{"compound": "Nd2AuZnSi2", "space_group": "P-6m2", "system": "at 4 GPa", "method": "r2SCAN", "magnetic moment [μB/atom]": 1.2}
{"compound": "ScBaF5", "space_group": "P4/mmm, No. 123", "system": "on the lattice of BaYF5", "method": "r2SCAN", "theoretical band gap [eV]": 4.9}
{"compound": "MgMoN2", "space_group": "P63/mmc", "method": "RPA@r²SCAN", "formation energy [eV/atom]": -1.0}
{"compound": "Al2GaScN4", "space_group": "Cm, No. 8", "system": "-1% uniaxial strain along [001]", "method": "PBEsol", "longest distance from Al to its first shell of neighbours [Å]": 1.954, "mean transverse strain [%]": 0.327}
{"compound": "AlGa5PN5", "space_group": "P3m1, No. 156", "method": "PBEsol", "elastic constant C33 [GPa]": 305.6, "elastic constant C44 [GPa]": 71.70, "Poisson's ratio (Hill average)": 0.283, "Vickers hardness (empirical estimate) [GPa]": 12.15, "longitudinal speed of sound in a polycrystal [km/s]": 7.083, "transverse speed of sound in a polycrystal [km/s]": 3.897}
{"compound": "AgCuAl2", "space_group": "Pmm2", "system": "on the lattice of AgCuZn2", "method": "PBEsol", "electron-phonon coupling constant λ": 0.214, "electrons' mean free path at 300 K [nm]": 22.20}
{"compound": "CsSbCl6", "space_group": "R-3, No. 148", "system": "-2.4% biaxial strain in the (0001) plane", "method": "r2SCAN", "strain normal to the (0001) plane [%]": 0.928}
{"compound": "Sn3STe3Se2", "space_group": "P1, No. 1", "method": "rVV10", "bulk modulus [GPa]": 41}
{"compound": "CuLa2Si", "space_group": "Amm2, No. 38", "method": "HISS+SOC", "density of states within about 0.2 eV of the Fermi level [states/eV per atom]": 0.890, "mean Fermi velocity [10⁵ m/s]": 2.439}
{"compound": "Ga4P2AsSb", "space_group": "P3m1, No. 156", "method": "PBEsol", "shear modulus (Hill average) [GPa]": 38.61, "Young's modulus (Hill average) [GPa]": 97.31, "elastic constant C11 [GPa]": 121.1, "elastic constant C12 [GPa]": 48.31, "elastic constant C13 [GPa]": 29.82, "elastic constant C33 [GPa]": 150.8}
{"compound": "Ti2CAs", "space_group": "R3m", "method": "PBEsol", "density of states within about 0.2 eV of the Fermi level [states/eV per atom]": 0.593, "mean Fermi velocity [10⁵ m/s]": 3.924, "shear modulus (Hill average) [GPa]": 78.49, "Young's modulus (Hill average) [GPa]": 205.1, "Drude plasma energy (mean over directions) [eV]": 4.655, "Drude plasma energy (in the basal plane) [eV]": 4.411}
{"compound": "ordered BeS0.5Se0.5", "space_group": "P-4m2, No. 115", "system": "at 1.5 GPa", "method": "SOGGA", "volume [Å³/atom]": 15}